Simulation summary

formula, system, method, remark, result
an isolated pair of neutral Zn and Hg atoms, "lowest electronic state found, relative to the separate atoms", scalar-relativistic LDA, not checked against measurements, interaction energy at a separation of 1.4 Å 33.29 eV; interaction energy at a separation of 1.5 Å 21.42 eV; interaction energy at a separation of 1.6 Å 13.75 eV; interaction energy at a separation of 1.8 Å 5.535 eV; interaction energy at a separation of 2 Å 2.068 eV; interaction energy at a separation of 2.2 Å 0.622 eV
bare β-Si3N4(0001), "band of the antisymmetric C-H stretch of CH3 bonded to N (mixed with the symmetric C-H stretch of CH3 bonded to C; the lower in wavenumber of 2 such; 2 modes per cell) at the reacting site after the step Hf(NEtMe)4 → Hf(NEtMe)3* + NEtMe*, 1.5 nm² cell", rev-vdW-DF2, not checked against measurements; the product may have lower forms, infrared band strength per cell for out-of-plane polarisation 2.5 km/mol
5-layer stack of WS2 in AbA BcB CbC AcA CbC stacking, "sites lettered from the bottom, anions in capitals", r²SCAN+rVV10, not checked against measurements, "V_2 − V_1 (mean electrostatic potential at each layer's atoms, layers numbered from the bottom) -46.8 mV; charge transfer (CT) in electrons from lower layer 1 to upper layer 2 1.65 ×10¹² cm⁻²; V_3 − V_2 (mean electrostatic potential at each layer's atoms, layers numbered from the bottom) 0.3 mV; charge transfer (CT) in electrons from lower layer 2 to upper layer 3 0.00 ×10¹² cm⁻²; V_4 − V_3 (mean electrostatic potential at each layer's atoms, layers numbered from the bottom) 54.8 mV; charge transfer (CT) in electrons from lower layer 3 to upper layer 4 -1.72 ×10¹² cm⁻²"
isolated Ar⁰–Ba⁰ atom pair, "lowest electronic state found, relative to the separate atoms", scalar-relativistic LDA, not checked against measurements, interaction energy at a separation of 3.25 Å 0.037 eV; interaction energy at a separation of 3.5 Å 0.002 eV; interaction energy at a separation of 3.75 Å -0.019 eV; interaction energy at a separation of 4 Å -0.031 eV